Simulation summary

| Compound | Space group | Case | Functional | Remark | Surface energy [J/m2] |
|---|---|---|---|---|---|
| RhLaAsO | P4/nmm | (100) face, thickness t = 6.1 Å | PBEsol | - | 1.2 |
| BeSiSb2 | I-42d | (110) surface, 10.2 Å film | r2SCAN | - | 0.8 |
| Nb$_3$Hf$_2$C$_2$N$_3$ | C2/m | (100) face, thickness t = 18.4 Å | PET-OMAD-S (machine-learned potential) | - | 3.8 |
| Ta6Cr5Mn | Immm | (001) surface, 6.5 Å film | rMS-RPBEl | doubtful: it includes the strain energy of another functional's geometry | 2.9 |
| YTi2Ga2 | I4/mmm | (100) surface, 4.0 Å film | PET-OMat-S (machine-learned potential) | - | 1.4 |
| YHfSb | P4/nmm | (100) surface, 8.5 Å film | HSE12s | doubtful: it includes the strain energy of another functional's geometry | 1.4 |
| Cu$_3$Pt$_3$Co | R3m | (11$\bar{2}$0) face, thickness t = 4.0 Å | MACE-MPA-0 (machine-learned potential) | - | 1.8 |
| PbO$_2$ | C2/m | (100) face, thickness t = 7.8 Å | r2SCAN | - | 0.7 |
| Ta3Mo4 | R-3m | (10-11) surface, 11.4 Å film | HSE06 | doubtful: it includes the strain energy of another functional's geometry | 3.5 |
| Sn$_2$Ni$_3$Sb | Cmcm | (110) face, thickness t = 5.9 Å | r²SCAN+rVV10 | - | 1.5 |
| RbTlI2 | R3m | (11-20) surface, 14.7 Å film | r²SCAN+SOC | doubtful: it includes the strain energy of another functional's geometry | 0.1 |
| Pt$_6$Rh$_2$Ru | C2/m | (010) face, thickness t = 3.9 Å | PBEsol | - | 2.5 |
| SnFeRuZr | F$\bar{4}$3m | (110) face, thickness t = 11.1 Å | r2SCAN | doubtful | 1.7 |
| ScYO$_3$ | Pnma | (001) face, thickness t = 5.4 Å | HSE12 | doubtful: it includes the strain energy of another functional's geometry | 1.5 |
| YKFr$_2$Br$_6$ | Fm$\bar{3}$m | (110) face, thickness t = 8.2 Å | r2SCAN | - | 0.1 |
| Al$_5$Cu | Pmmm | (110) face, thickness t = 6.7 Å | r2SCAN | - | 0.9 |
| AlCuPt | F$\bar{4}$3m | (110) face, thickness t = 8.2 Å | r²SCAN+SOC | - | 1.3 |
| Al$_2$Ga$_3$N$_2$As$_3$ | R3m | (11$\bar{2}$0) face, thickness t = 5.5 Å | PET-OMAD-S (machine-learned potential) | - | 0.5 |
| CrSi2-type NbGe$_2$ | - | (0001) face, thickness t = 6.8 Å | HSE12 | doubtful: it includes the strain energy of another functional's geometry | 2.2 |
| Al$_2$PdPt$_2$Zr$_3$Mg | Amm2 | (010) face, thickness t = 6.2 Å | HSE06 | doubtful: it includes the strain energy of another functional's geometry | 2.2 |
| InTa$_4$ | C2/m | (100) face, thickness t = 13.5 Å | PET-MAD-S 1.6 (machine-learned potential) | - | 3.4 |
| Zr4C2TeSe | P-6m2 | (11-20) surface, 3.5 Å film | r2SCAN | - | 1.4 |
| Ba4Ag2N | P21/m | (010) surface, 7.7 Å film | PBEsol | doubtful: the cells may differ in a second way, such as a distortion that only some of them made, so their differences needn't come from the stated change | 0.2 |
| Pd$_3$NbMg$_2$ | P4/mmm | (110) face, thickness t = 8.2 Å | PBEsol | - | 1.6 |